First-principles data

With HSE06, we obtain for interstitial Mg in diamond cubic Si (space group Fd-3m) (charge +1, spin 1/2, about Td symmetry, nucleus: Si with 4 Si at 2.35 to 2.36 Å, 7.09 Å from the atom with the most spin, mean of 12 alike) (remark: probably depends on the cell's size; sensitive to the k-mesh; the isotropic part lacks core polarization) a Fermi-contact hyperfine coupling a for silicon-29 of -2.22 MHz and an axial component b of the ²⁹Si hyperfine tensor (A∥ = a + 2b) of -0.25 MHz.
With r2SCAN on HSE06 geometries, we obtain for a Ga-for-Si substitution complexed with a F-for-C substitution in 4H-SiC (4H polytype, charge +1, spin 1/2, on the hexagonal site of Si and the quasi-cubic site of C, about C1 symmetry, nucleus: Si with 4 C at 1.84 to 1.90 Å, 3.14 Å from the atom with the most spin) (remark: this charge is never the stable one; the isotropic part lacks core polarization) a Fermi-contact hyperfine coupling a for silicon-29 of -80.7 MHz and an axial component b of the ²⁹Si hyperfine tensor (A∥ = a + 2b) of -1.19 MHz.